First-principles data

At the r2SCAN with semicore states level, an O atom (bonded to 3 In at 2.03 to 2.12 Å) in amorphous In$_2$O$_3$ (a-In$_2$O$_3$) (defect-free quenched configuration #6) (remark: such values missed their lab check; a learned potential made the glass) shows a ¹⁷O quadrupolar coupling constant C_Q of 5.61 MHz.